Within r2SCAN meta-GGA, MgPd6Te (P4/mmm) is found to have a mean interband ε2 from 800 to 2500 nm of 45.